Simulation summary

r2SCAN run on TaIr12In3B2 (P-4m2) finished: magnetic moment = 0.00 Bohr magnetons per atom
r²SCAN+rVV10 run on Co3TiS5 (Cm) finished: magnetic moment = 0.00 Bohr magnetons per atom
r2SCAN run on Ta₂CuB₂ (No. 65) finished: magnetic moment = 0.00 Bohr magnetons per atom
r²SCAN+U run on PdTiO₂ (No. 63) (remark: the magnetic order is undecided) finished: magnetic moment = 0.09 Bohr magnetons per atom
r2SCAN run on Mg2CoNi3 (R-3m) finished: magnetic moment = 0.47 Bohr magnetons per atom
r2SCAN run on Ti₂GeO₂ (No. 176) (remark: the magnetic order is undecided) finished: magnetic moment = 0.06 Bohr magnetons per atom
r2SCAN run on Sc₂Ti₂O₇ (No. 38) finished: magnetic moment = 0.00 Bohr magnetons per atom
r²SCAN+rVV10 run on Mg2SbSe3F (P-3m1) finished: magnetic moment = 0.00 Bohr magnetons per atom